According to DFT-r2SCAN, tetragonal Fe2Pt9V [P4/mmm, tetragonal] has a density of states at the Fermi level with spin-orbit coupling of 0.71 per eV per atom and a SOC-corrected cohesive energy of 5.38 eV per atom.
According to DFT-r2SCAN, tetragonal InIr4La2Si3 [P-4m2, tetragonal] has a density of states at the Fermi level with spin-orbit coupling of 0.49 per eV per atom.
At the DFT-r2SCAN level, tetragonal Ge2IrPdSr [P4/nmm, tetragonal] shows a density of states at the Fermi level with spin-orbit coupling of 0.56 per eV per atom.
According to DFT-r2SCAN, rhombohedral La3MnPt8 [R3m, rhombohedral] has a density of states at the Fermi level with spin-orbit coupling of 0.48 per eV per atom and a SOC-corrected cohesive energy of 5.64 eV per atom.